DFT results

| crystal | system | functional | remark | result |
|---|---|---|---|---|
| amorphous InGaZnO4 of low density (4.75 g/cm³) | O atom (bonded to 1 In and 2 Ga; 3.91 Å from the defect) at an O vacancy holding one H (charge +1; as H on metal; the missing O was bonded to 2 In and 1 Ga; nearest metals Ga at 1.7 Å, In at 2.1 Å, Zn at 3.3 Å, In at 3.4 Å and In at 3.6 Å) | HSE06 on r2SCAN geometries | such values missed their lab check; a learned potential made the glass; includes a lasting rearrangement of the glass | quadrupole coupling C_Q of ¹⁷O 3.94 MHz |
| amorphous mixed oxide of indium, gallium and zinc in the atomic proportions 3:1:2 | O atom (bonded to 1 In and 3 Zn; 3.09 Å from the defect) at an O vacancy (charge +2; the missing O was bonded to 1 In, 1 Ga and 2 Zn; nearest metals Ga at 1.9 Å, In at 2.4 Å, Zn at 2.4 Å, Zn at 2.9 Å and Zn at 3.0 Å) | HSE06 on r2SCAN geometries | such values missed their lab check; a learned potential made the glass; includes a lasting rearrangement of the glass | quadrupole coupling C_Q of ¹⁷O 4.89 MHz |
| amorphous Ga2O3 | O atom (bonded to 4 Ga; to 3 Ga without the defect; 3.80 Å from the defect) at an O vacancy (charge +2; the missing O was bonded to 3 Ga; nearest metals Ga at 1.9 Å, Ga at 2.0 Å, Ga at 2.1 Å, Ga at 2.7 Å and Ga at 2.9 Å) | DFT (r2SCAN) | such values missed their lab check; a learned potential made the glass | quadrupole coupling C_Q of ¹⁷O 3.37 MHz; field-gradient asymmetry η 0.44 |